DFT results

Formula; Symmetry; Functional; D(E) averaged from about 0.2 eV below to about 0.2 eV above EF [states/eV per atom]
AuAgF5; P-1, no. 2; SG4; 0.133